Computed values

## rhombohedral LaZn3 [#166]
r²SCAN results
states at the Fermi level: 0.54 per eV per atom

## tetragonal MoPt6Cu [#123]
r²SCAN results
states at the Fermi level: 0.75 per eV per atom

## cubic Mg8Pt4B [#227]
r²SCAN results
states at the Fermi level: 0.20 per eV per atom

## LaRhPt [P-6m2]
r²SCAN results
states at the Fermi level: 0.16 per eV per atom

## monoclinic Y4PdPt3 [#6]
r²SCAN results
states at the Fermi level: 0.58 per eV per atom

## Mo3S4 [R-3]
r²SCAN results
states at the Fermi level: 0.58 per eV per atom

## Mg2RuSi2 [C2/m]
r²SCAN results
states at the Fermi level: 0.36 per eV per atom

## Ga3Sn5 [Cmmm]
r²SCAN results
states at the Fermi level: 0.45 per eV per atom

## monoclinic Ca3NiGa3 [#12]
r²SCAN results
states at the Fermi level: 0.53 per eV per atom

## Nd2Fe2Si2C [C2/m]
r²SCAN results
states at the Fermi level: 0.29 per eV per atom

## CaMg9Zn3 [C2/m]
r²SCAN results
states at the Fermi level: 0.35 per eV per atom

## orthorhombic V2Rh3Cu [#65]
r²SCAN results
states at the Fermi level: 0.61 per eV per atom

## Sc4MgZn [P4/mmm]
r²SCAN results
states at the Fermi level: 0.70 per eV per atom

## monoclinic Hf8Sb2As [#12]
r²SCAN results
states at the Fermi level: 0.63 per eV per atom

## Zr6CrIn2 [P-62m]
r²SCAN results
states at the Fermi level: 0.84 per eV per atom

## tetragonal Ti2MnB2 [#127]
r²SCAN results
states at the Fermi level: 0.26 per eV per atom